r2SCAN predicts that LiGaRh$_{4}$O$_{8}$ (F-43m, cubic) has a m$_{e}$* of 0.58 m_e. r2SCAN+U gives SrMn$_{2}$CrF$_{8}$ (Cmmm, orthorhombic) a m$_{e}$* of 0.64 m_e. r2SCAN gives wurtzite lithium bromide a m$_{e}$* of 0.42 m_e. r2SCAN+rVV10 gives K$_{2}$CaCu$_{2}$Cl$_{6}$ (C2/m, monoclinic) a m$_{e}$* of 0.53 m_e. r2SCAN+U predicts that CaVP$_{2}$O$_{7}$ (P-1, triclinic) has a m$_{e}$* of 0.56 m_e. r2SCAN+U predicts that SrMn$_{6}$O$_{11}$ (Cmc2$_{1}$, orthorhombic) has a m$_{e}$* of 3.80 m_e. r2SCAN gives CaAu2(SO4)4 (C2/m) a m$_{e}$* of 17.00 m_e. r2SCAN gives WSI (F-43m, cubic) a m$_{e}$* of 0.76 m_e. r2SCAN+U+rVV10 gives In$_{2}$GaCrCl$_{6}$ (R-3, rhombohedral) a m$_{e}$* of 3.00 m_e. r2SCAN+rVV10 gives RbPSe$_{3}$ (P3$_{1}$21, trigonal) a m$_{e}$* of 0.52 m_e. r2SCAN+rVV10 predicts that ZrOSCl$_{6}$ (P2$_{1}$/c, monoclinic) has a m$_{e}$* of 3.90 m_e. r2SCAN+U predicts that Cs$_{2}$WF$_{6}$ (P-3m1, trigonal) has a m$_{e}$* of 17.00 m_e. r2SCAN gives AgPuS$_{2}$ (P2$_{1}$/m, monoclinic) a m$_{e}$* of 8.30 m_e. r2SCAN+U predicts that KSrMoF$_{6}$ (P-31c, trigonal) has a m$_{e}$* of 0.60 m_e. r2SCAN+U+rVV10 gives KCaVCl$_{6}$ (P-31c, trigonal) a m$_{e}$* of 12.00 m_e. r2SCAN gives NbCu2NdRa2O8 (P4/mmm, no. 123) a m$_{e}$* of 0.95 m_e. r2SCAN+rVV10 gives BaPbIn$_{2}$Br$_{6}$ (R3, rhombohedral) a m$_{e}$* of 0.96 m_e. r2SCAN+rVV10 gives CsGdZnTe$_{2}$Se (Cmcm, orthorhombic) a m$_{e}$* of 0.69 m_e. r2SCAN+rVV10 predicts that C$_{12}$H$_{14}$N$_{2}$O (P-1, triclinic) has a m$_{e}$* of 3.50 m_e. r2SCAN+rVV10 gives K$_{2}$NpBr$_{6}$ (P-31m, trigonal) a m$_{e}$* of 21.00 m_e. r2SCAN gives SrCu$_{4}$S$_{3}$ (Cmcm, orthorhombic) a m$_{e}$* of 0.31 m_e. r2SCAN+rVV10 predicts that Cs2PbZn2Te4 (C2/m) has a m$_{e}$* of 0.35 m_e. r2SCAN+U gives Ag2CrF5 (Immm) a m$_{e}$* of 0.64 m_e. r2SCAN gives Ra$_{2}$ScAmO$_{6}$ (Fm-3m, cubic) a m$_{e}$* of 12.00 m_e.